Simulation summary

Crystal & Case & Method & Remark & Result \\
\hline
a-InGaO (In:Ga = 1:2) & In atom (bonded to 5 O; to 6 O without the defect; 2.72 Å from the defect) at an O vacancy (charge 0; the missing O was bonded to 1 In and 3 Ga; nearest metals Ga at 1.6 Å, Ga at 1.7 Å, Ga at 2.3 Å, In at 2.7 Å and Ga at 3.2 Å) & r2SCAN & such values missed their lab check, which had only other elements; a learned potential made the glass & QCC C_Q for In-115 249 MHz; asymmetry η_Q of the quadrupole coupling tensor 0.50 \\
amorphous phase of In-Ga-Zn-O with 3:2:1 cation stoichiometry & In atom (bonded to 6 O; 3.41 Å from the defect) at interstitial H (charge +1; as a hydroxyl; nearest metals Ga at 2.4 Å, In at 2.6 Å, Ga at 2.7 Å, Ga at 3.1 Å and Ga at 3.2 Å) & LAK on r²SCAN geometries & such values missed their lab check, which had only other elements; a learned potential made the glass; includes a lasting rearrangement of the glass & QCC C_Q for In-115 240 MHz \\
amorphous In2O3 (a-In2O3) & In atom (with a share of the trapped electrons; neighbours O at 2.16, 2.18, 2.19, 2.25 and 2.53 Å; nearest metal In at 2.85 Å; 3.92 Å from the defect) at interstitial H (charge -1; as a hydroxyl; nearest metals In at 2.6 Å, In at 2.7 Å, In at 2.8 Å, In at 3.5 Å and In at 3.6 Å) & HSE06 on r²SCAN geometries & such values missed their lab check, which had only other elements; a learned potential made the glass; the structure isn't a minimum in HSE06; it may ionize in a larger cell; metals trap two of the electrons, and in HSE06 such forms are almost never as stable as charge +1; includes a lasting rearrangement of the glass & QCC C_Q for In-115 -163 MHz; asymmetry η_Q of the quadrupole coupling tensor 0.83 \\
amorphous phase of In-Ga-Zn-O with 1:1:4 cation stoichiometry & In atom (bonded to 4 O; 2.75 Å from the defect) at interstitial H (charge +1; as a hydroxyl; nearest metals Zn at 2.4 Å, Ga at 2.4 Å, Zn at 2.6 Å, In at 2.7 Å and Ga at 3.3 Å) & HSE06 on r²SCAN geometries & such values missed their lab check, which had only other elements; a learned potential made the glass; includes a lasting rearrangement of the glass & QCC C_Q for In-115 225 MHz \\
a-InGaO (In:Ga = 1:1) & In atom (bonded to 5 O; 3.95 Å from the defect) at interstitial H (charge +1; as a hydroxyl; nearest metals Ga at 2.4 Å, Ga at 2.4 Å, In at 2.8 Å, In at 2.9 Å and Ga at 3.0 Å) & HSE06 on r²SCAN geometries & such values missed their lab check, which had only other elements; a learned potential made the glass; includes a lasting rearrangement of the glass; the sign means little, as η is near 1 & QCC C_Q for In-115 -201 MHz \\
amorphous phase of In-Ga-Zn-O with 10:1:1 cation stoichiometry & In atom (bonded to 6 O at 2.12 to 2.22 Å), quenched sample no. 7, free of defects & r2SCAN & such values missed their lab check, which had only other elements; a learned potential made the glass & QCC C_Q for In-115 71 MHz; asymmetry η_Q of the quadrupole coupling tensor 0.59 \\
a-InZnO (In:Zn = 2:1) & In atom (bonded to 6 O at 2.10 to 2.24 Å), quenched sample no. 8, free of defects & r2SCAN & such values missed their lab check, which had only other elements; a learned potential made the glass & QCC C_Q for In-115 185 MHz; asymmetry η_Q of the quadrupole coupling tensor 0.35 \\
amorphous In-Ga oxide (In:Ga = 3:1) & In atom (bonded to 5 O and 1 H; to 6 O without the defect; 2.30 Å from the defect) at interstitial H (charge -1; as H on metal; nearest metals In at 1.8 Å, In at 2.1 Å, In at 2.3 Å, In at 2.8 Å and In at 3.5 Å) & LAK on r²SCAN geometries & such values missed their lab check, which had only other elements; a learned potential made the glass; usually not the lowest form at this charge & QCC C_Q for In-115 165 MHz \\
a-InZnO (In:Zn = 5:1) & In atom (bonded to 6 O; 3.89 Å from the defect) at an O vacancy holding one H (charge +1; as H on metal; the missing O was bonded to 3 In; nearest metals In at 1.9 Å, In at 2.0 Å, In at 2.1 Å, In at 3.6 Å and In at 3.7 Å) & HSE06 on r²SCAN geometries & such values missed their lab check, which had only other elements; a learned potential made the glass & QCC C_Q for In-115 180 MHz \\
amorphous phase of In-Ga-Zn-O with 2:1:3 cation stoichiometry & In atom (bonded to 4 O and 1 H; to 5 O without the defect; 1.84 Å from the defect) at an O vacancy holding one H (charge +1; as H on metal; the missing O was bonded to 2 In and 2 Zn; nearest metals Zn at 1.8 Å, In at 2.0 Å, In at 2.5 Å, Zn at 2.7 Å and In at 3.5 Å) & HSE06 on r²SCAN geometries & such values missed their lab check, which had only other elements; a learned potential made the glass & QCC C_Q for In-115 182 MHz \\
amorphous phase of In-Ga-Zn-O with 2:1:1 cation stoichiometry & In atom (bonded to 5 O; to 6 O without the defect; 2.02 Å from the defect) at an O vacancy holding one H (charge -1; as H on metal; the missing O was bonded to 1 In, 1 Ga and 1 Zn; nearest metals Zn at 1.5 Å, Ga at 1.8 Å, In at 2.0 Å, Ga at 2.7 Å and Zn at 3.5 Å) & LAK on r²SCAN geometries & such values missed their lab check, which had only other elements; a learned potential made the glass; the structure isn't a minimum in HSE06; it may ionize in a larger cell; metals trap two of the electrons, and in HSE06 such forms are almost never as stable as charge +1; the sign means little, as η is near 1 & QCC C_Q for In-115 -213 MHz \\
amorphous phase of In-Ga-Zn-O with 1:2:1 cation stoichiometry & In atom (bonded to 5 O; 3.80 Å from the defect) at an O vacancy holding two H (charge 0; as two H on metals; the missing O was bonded to 2 Ga and 1 Zn; nearest metals Zn at 1.7 Å, Ga at 1.9 Å, Ga at 2.1 Å, Ga at 3.1 Å and Zn at 3.3 Å) & r2SCAN & such values missed their lab check, which had only other elements; a learned potential made the glass & QCC C_Q for In-115 115 MHz; asymmetry η_Q of the quadrupole coupling tensor 0.62 \\